DFT results

Co2Si (Pnma)
functional: GGA-PBEsol
shear modulus: 121 GPa
Young's modulus: 314 GPa
measured: Young's modulus 150 GPa

LuCoSn (Pnma)
functional: r2SCAN+rVV10
shear modulus: 54 GPa
Young's modulus: 133 GPa

Y3SbTe2 (Immm)
functional: r2SCAN+rVV10
shear modulus: 34 GPa
Young's modulus: 87 GPa

Cu7Ag2 (I4/mmm)
functional: r²SCAN
shear modulus: 27 GPa
Young's modulus: 75 GPa